Computed values

Within DFT (r2SCAN), B2 CoGa (remark: without LO-TO splitting) is found to have a top zone-centre optical mode of 244 cm^-1.
MnHg2Ga2 (Fmmm) (-2.4% biaxial strain in the (001) plane) was studied in DFT (PBE) (remark: not the ground state), where its magnetic moment equals 0.2 μ_B/atom.
Within DFT (LDA), ZrO2 (Pca21) (+2% biaxial strain in the (100) plane, other dimensions held) is found to have a computed E_gap of 3.6 eV. In experiments on ZrO2 (phase not stated), the band gap is 5.8 eV (gate oxide).
FeIr3Ni3Ge (P4mm) was studied in DFT (PBEsol) (remark: not the ground state), where its density of electronic states g(E) within roughly 0.2 eV on either side of the Fermi level equals 1.034 states/eV per atom, its DOS spin polarization near E_F equals 1.16 % and its highest spin magnetic moment among all atomic sites equals 2.515 Bohr magnetons.